{"compound": "Mg1 O6 Pb1 Ti2", "space_group": "#107", "method": "PBE", "formation energy [eV per atom]": -2.6}
{"compound": "O3 Sc1 Y1", "space_group": "#155", "method": "LDA", "remark": "doubtful: it includes the strain energy of another functional's geometry", "formation energy [eV per atom]": -3.9}
{"compound": "Al4 Ta1 Ti1", "space_group": "#38", "method": "LDA", "remark": "doubtful: it includes the strain energy of another functional's geometry", "formation energy [eV per atom]": -0.3}
{"compound": "Al4 As1 N3", "space_group": "#156", "method": "PET-OMat-S (machine-learned potential)", "formation energy [eV per atom]": -0.9}
{"compound": "As2 Mo1 V1", "space_group": "#156", "method": "r²SCAN", "formation energy [eV per atom]": -0.4}
{"compound": "Ge2 Sb1 Sc1 Se5", "space_group": "#156", "method": "LDA", "remark": "doubtful: it includes the strain energy of another functional's geometry", "formation energy [eV per atom]": -0.6}
{"compound": "NbV2Si6", "space_group": "C222", "method": "PBEsol", "formation energy [eV per atom]": -0.6}
{"compound": "In2 N2 Pb3 Zr3", "space_group": "#115", "method": "PBEsol", "formation energy [eV per atom]": -0.3}
{"compound": "B1 Nb2 O1", "space_group": "#166", "method": "MACE-MPA-0 (machine-learned potential)", "formation energy [eV per atom]": -1.2}
{"compound": "Ba2 O6 Sn1 Ti1", "space_group": "#123", "method": "PBE", "formation energy [eV per atom]": -2.6}
{"compound": "Cu6 Nb1 Ti1", "space_group": "#25", "method": "PBEsol", "formation energy [eV per atom]": 0.0}
{"compound": "ReMoSe4", "system": "sheet", "method": "LDA", "remark": "doubtful: it includes the strain energy of another functional's geometry", "formation energy [eV per atom]": -0.4}